First-principles data

NaVF4 (P21/c) was studied in r2SCAN+U shifted to the HSE06 gap, where its threshold energy for direct absorption of 1 per micrometer equals 3.48 eV, its computed onset energy in excess of the band gap E_g equals 0.03 eV, its threshold energy for direct absorption of 10 per micrometer equals 6.48 eV, its coefficient of direct absorption for 589 nm light equals 0.00 per μm and its photovoltaic efficiency limit of a 0.5 μm film from direct optical transitions equals 1.2 %. Sn5In2Ba5 (C2/m) was studied in r2SCAN meta-GGA, where its DOS at the Fermi level equals 0.19 per eV per atom. PuO2(SO4) (P21/c) was studied in r2SCAN+U, where its electron occupation of the 6d subshell per plutonium atom equals 1.5, its occupied Pu 6d band center relative to the valence band maximum equals -3.85 eV, its electron occupation of the 5f subshell per plutonium atom equals 4.8, its occupied Pu 5f band center relative to the valence band maximum equals -1.80 eV, its electron occupation of the 3p subshell per sulfur atom equals 1.2 and its occupied S 3p band center relative to the valence band maximum equals -5.98 eV. Within r2SCAN+rVV10, C22H24CdCl2N8O2S2 (P-1) is found to have an electron occupation of the 3p subshell per chlorine atom of 5.7 and an occupied Cl 3p band center relative to the valence band maximum of -1.10 eV.